Computed values

| crystal | symmetry | case | functional | remark | result | expt. |
|---|---|---|---|---|---|---|
| ordered Ga0.5Al0.5S | P-6m2, no. 187 | - | HSE06+D3 | - | theoretical direct gap Eg,dir 3.279 eV; VRH shear modulus G 17.12 GPa; E_Hill 42.48 GPa; stiffness matrix element C11 115.5 GPa; stiffness matrix element C12 28.46 GPa; stiffness matrix element C13 4.76 GPa | - |
| YSc4GaN6 | P3m1 | - | r2SCAN | - | K0 205 GPa | - |
| HgMg5Se4Te2 | P3m1, no. 156 | - | PBEsol | - | average electron effective mass 0.11 m_0 | - |
| LiFeO2 | I41/amd, no. 141 | uudd state | MS0 | doubtful: the cells may be in different spin or electronic states, so their differences needn't come from the stated change | density of states N(E) averaged over approximately EF ± 0.4 eV 0.306 states/eV per atom; maximum local spin moment 2.287 μB; total energy with respect to the ferromagnetically initialised state -342.0 meV per Fe atom | LiFeO2 (tetragonal, I41/amd): ordered moment 4.5 μB (for Fe, 77 K) |
| Hf4NbS8Te2 | P3m1 | - | HSE06 | - | density of states N(E) averaged over approximately EF ± 0.4 eV 0.246 states/eV per atom | - |
| Fe2Rh3Ge | P-3m1, no. 164 | - | r2SCAN | - | density of states N(E) averaged over approximately EF ± 0.4 eV 0.769 states/eV per atom; spin polarisation near the Fermi level -57.85 %; maximum local spin moment 3.307 μB | - |
| Pt2Si3 | P63/mmc | - | LAK | - | cell volume per atom 16.1 Å3/atom | - |
| La3FeAl2O9 | Cmmm, no. 65 | uniaxial strain ∥ [010]: +1.6% | AM05+U | - | theoretical energy gap 1.44 eV | - |
| Ag8Ga | I4/mmm | on the lattice of Ag8Pb | HSE06 | doubtful | density of states N(E) averaged over approximately EF ± 0.2 eV 0.288 states/eV per atom | - |
| ordered Mg1.5Zn0.5Au | Cmmm, no. 65 | - | r2SCAN | - | cell volume per atom 17.3 Å3/atom | - |
| Mn6Fe3Co2Ni | Cc | - | HSEsol | - | density of states N(E) averaged over approximately EF ± 0.4 eV 0.819 states/eV per atom | - |
| Si9C7 | P3m1 | at 8 GPa | r²SCAN+rVV10 | - | dilatation ΔV/V -6.702 % | - |
| RhNiCuAl2 | P3m1, no. 156 | pressurized to 3 GPa | PBEsol | - | cell volume per atom 13.5 Å3/atom | - |
| Au3NbSeTe3 | R3m, no. 160 | - | MACE-MPA-0+D3(BJ) (machine-learned potential) | - | VRH shear modulus G 14.74 GPa; E_Hill 38.32 GPa; stiffness matrix element C11 53.01 GPa; stiffness matrix element C12 22.97 GPa; stiffness matrix element C13 22.08 GPa; stiffness matrix element C33 47.07 GPa | - |
| C2H4P4 | Cc | - | rVV10 | - | theoretical energy gap 1.24 eV | - |
| Mo3ReS6Te2 | Cm | at 6 GPa | r²SCAN+D3(BJ) | - | density of states N(E) averaged over approximately EF ± 0.4 eV 0.235 states/eV per atom | - |